Simulation summary

Within B2GP-PLYP-D3(BJ)//ωB97X-D3(BJ), the gas-phase dissociative ionization e⁻ + SiH3(OEt) → SiH3⁺ + OEt + 2 e⁻ (remark: not checked against measurements; a structure keeps a stray imaginary mode) is found to have a thermodynamic threshold energy at 0 K of 12.71 eV.

the gas-phase dissociative electron attachment e⁻ + GeMe(SiH3) → GeMe + SiH3⁻ was studied in ωB97M-V//ωB97X-D3(BJ) (remark: not checked against measurements), where its thermodynamic threshold energy at 0 K equals 0.95 eV.

Within r2SCAN-D4//ωB97X-D3(BJ), the EI fragmentation CF<sub>3</sub>CH<sub>2</sub>OH + e⁻ → [CH<sub>2</sub>OH]⁺ + CF<sub>3</sub> + 2e⁻ (gas phase) (parent molecule: 2,2,2-trifluoroethanol) is found to have a thermodynamic threshold energy at 0 K of 11.46 eV.

the gas-phase ion-pair formation e⁻ + AsCl2(OEt) → AsCl2⁻ + OEt⁺ (rearranged) + e⁻ was studied in r2SCAN-D4//ωB97X-D3(BJ) (remark: not checked against measurements; a ground state's spin is unsure), where its thermodynamic threshold energy at 0 K equals 7.80 eV.

Within B2GP-PLYP-D3(BJ)//ωB97X-D3(BJ), the gas-phase EI fragmentation SeCl<sub>3</sub> + e⁻ → [SeCl<sub>2</sub>]⁺ + Cl + 2e⁻ (remark: not checked against measurements) is found to have a thermodynamic threshold energy at 0 K of 10.26 eV.

dissociative ionization of gaseous AuCl by electron impact to form Au⁺ + Cl + 2 e⁻ was studied in CCSD(T)//ωB97X-D3(BJ) (remark: not checked against measurements), where its thermodynamic threshold energy at 0 K equals 12.04 eV.

the gas-phase dissociative ionization e⁻ + Os(OH)3 → Os(OH)2 + OH⁺ + 2 e⁻ was studied in CCSD(T)//ωB97X-D3(BJ) (remark: not checked against measurements; includes a large, rough spin-orbit shift; a ground state's spin is unsure), where its thermodynamic threshold energy at 0 K equals 16.37 eV.

the gas-phase dissociative electron attachment e⁻ + AlMe(Me-amd) → AlMe + Me-amd⁻ (Me-amd: N,N'-dimethylacetamidinato) was studied in PBE0-D3(BJ)//ωB97X-D3(BJ) (remark: not checked against measurements), where its thermodynamic threshold energy at 0 K equals 1.86 eV.

the gas-phase ion-pair formation e⁻ + FSO3H → SO2F⁺ + OH⁻ + e⁻ (parent molecule: fluorosulfonic acid) was studied in PBE0-D3(BJ)//ωB97X-D3(BJ) (remark: not checked against measurements), where its thermodynamic threshold energy at 0 K equals 12.95 eV.

Within B2GP-PLYP-D3(BJ)//ωB97X-D3(BJ), the gas-phase dissociative ionization e⁻ + HfMeF3 → HfMeF2⁺ + F + 2 e⁻ (remark: not checked against measurements) is found to have a thermodynamic threshold energy at 0 K of 14.42 eV.

the gas-phase EI fragmentation MoSCl + e⁻ → [MoCl]⁺ + S + 2e⁻ was studied in B2GP-PLYP-D3(BJ)//ωB97X-D3(BJ) (remark: not checked against measurements), where its thermodynamic threshold energy at 0 K equals 12.53 eV.

the gas-phase ion-pair formation e⁻ + ZrCp(NH2)3 → Zr(NH2)3⁺ + Cp⁻ + e⁻ was studied in ωB97M-V//ωB97X-D3(BJ) (remark: not checked against measurements), where its thermodynamic threshold energy at 0 K equals 8.08 eV.

Within B2GP-PLYP-D3(BJ)//ωB97X-D3(BJ), the gas-phase dissociative ionization e⁻ + BrCN → CN + Br⁺ + 2 e⁻ (parent molecule: cyanogen bromide) (remark: this method's mean absolute error is over its lab check's limit) is found to have a thermodynamic threshold energy at 0 K of 15.56 eV.

Within r2SCAN-D4//ωB97X-D3(BJ), the gas-phase dissociative electron attachment e⁻ + ZrCl2Br → ZrClBr + Cl⁻ (remark: not checked against measurements) is found to have a thermodynamic threshold energy at 0 K of 1.71 eV.

Within B2GP-PLYP-D3(BJ)//ωB97X-D3(BJ), the gas-phase dissociative electron attachment e⁻ + AlEt2 → AlEt + C2H5⁻ (remark: not checked against measurements) is found to have a thermodynamic threshold energy at 0 K of 1.98 eV.

Within ωB97M-V//ωB97X-D3(BJ), the gas-phase reaction e + InI<sub>2</sub> → InI + I⁺ + 2e (remark: not checked against measurements) is found to have a thermodynamic threshold energy at 0 K of 11.25 eV.

Within B2GP-PLYP-D3(BJ)//ωB97X-D3(BJ), the gas-phase EI fragmentation GeHFCl<sub>2</sub> + e⁻ → [GeHCl<sub>2</sub>]⁺ + F + 2e⁻ (remark: not checked against measurements) is found to have a thermodynamic threshold energy at 0 K of 13.42 eV.

Within B2GP-PLYP-D3(BJ)//ωB97X-D3(BJ), the gas-phase dissociative electron attachment e⁻ + SiH(NH2) → Si(NH2) + H⁻ (remark: not checked against measurements) is found to have a thermodynamic threshold energy at 0 K of 2.60 eV.

the Br-loss channel forming GaHBr⁻ in DEA to gaseous GaHBr<sub>2</sub> was studied in PBE0-D3(BJ)//ωB97X-D3(BJ) (remark: not checked against measurements), where its thermodynamic threshold energy at 0 K equals 1.72 eV.

the gas-phase dissociative electron attachment e⁻ + Co(CO)(NO)(NCMe) → Co(CO)(NCMe) + NO⁻ (NCMe: acetonitrile) was studied in r2SCAN-D4//ωB97X-D3(BJ) (remark: not checked against measurements; the double hybrid and the other functionals disagree), where its thermodynamic threshold energy at 0 K equals 1.89 eV.

Within B2GP-PLYP-D3(BJ)//ωB97X-D3(BJ), the gas-phase dissociative ionization e⁻ + SiCpCl2 → SiCpCl⁺ + Cl + 2 e⁻ (remark: not checked against measurements) is found to have a thermodynamic threshold energy at 0 K of 10.64 eV.

Within r2SCAN-D4//ωB97X-D3(BJ), the gas-phase dissociative electron attachment e⁻ + TMDSO → CH3SiHOSiH(CH3)2⁻ + CH3 (parent molecule: 1,1,3,3-tetramethyldisiloxane) (remark: not checked against measurements) is found to have a thermodynamic threshold energy at 0 K of 2.66 eV.

the gas-phase dissociative electron attachment e⁻ + MoCp2F2 → MoCpF2⁻ + Cp was studied in B2GP-PLYP-D3(BJ)//ωB97X-D3(BJ) (remark: not checked against measurements), where its thermodynamic threshold energy at 0 K equals 1.58 eV.

ion-pair production in the gas phase (e + InHCl<sub>2</sub> → InHCl⁺ + Cl⁻ + e) was studied in CCSD(T)//ωB97X-D3(BJ) (remark: not checked against measurements), where its thermodynamic threshold energy at 0 K equals 7.79 eV.